Calculated properties

According to r2SCAN+U shifted to the HSE06 gap, SrCrAsO6 (P312) has a n_∞ of 2.16, a high-frequency relative permittivity of 4.65, a refractive index at 589 nm of 2.38, an optical birefringence (λ → ∞) of 0.179, a 589 nm birefringence of 0.350 and a direct-transition absorption onset at α = 1 × 10⁴ cm⁻¹ of 2.20 eV.